Q: What does r2SCAN on HSE06 geometries give for the complex formed by a vacancy on the C sublattice and a vanadium substitutional on Si in 4H-SiC (4H polytype, charge -2, spin 1/2, on the hexagonal site of C and the quasi-cubic site of Si, about Cs symmetry, nucleus: V with 3 C at 2.12 to 2.26 Å and 3 Si at 2.49 to 2.59 Å, part of the defect and with the most spin) (remark: transition-metal guests' couplings missed their lab check; the orbital term is left out, and may be large)?
A: The isotropic hyperfine constant a<sub>iso</sub> of vanadium-51 is -30.3 MHz and the ⁵¹V anisotropic hyperfine coupling constant b (A<sub>∥</sub> = A<sub>iso</sub> + 2b) is -62.7 MHz.

Q: What does r2SCAN on HSE06 geometries give for a vanadium substitutional on La in A-type La<sub>2</sub>O<sub>3</sub> (charge +1, spin 1/2, about Cs symmetry, nucleus: V with 4 O at 1.77 to 1.86 Å, part of the defect and with the most spin) (remark: transition-metal guests' couplings missed their lab check; the orbital term is left out, and may be large)?
A: The isotropic hyperfine constant a<sub>iso</sub> of vanadium-51 is -78.8 MHz and the ⁵¹V anisotropic hyperfine coupling constant b (A<sub>∥</sub> = A<sub>iso</sub> + 2b) is -97.7 MHz.

Task: estimate the HSE06 hybrid DFT result for the complex formed by vanadium in an interstitial position and Au on a lattice site in Si (charge -1, spin 3/2, about C3v symmetry, nucleus: V with 9 Si at 2.49 to 2.72 Å and 1 Au at 2.61 Å, part of the defect and with the most spin) (remark: transition-metal guests' couplings missed their lab check; sensitive to the k-mesh; rough, as it's sensitive to the k-mesh; the orbital term is left out, and may be large).
Answer: isotropic hyperfine constant a<sub>iso</sub> of vanadium-51 -19.2 MHz and ⁵¹V anisotropic hyperfine coupling constant b (A<sub>∥</sub> = A<sub>iso</sub> + 2b) -5.63 MHz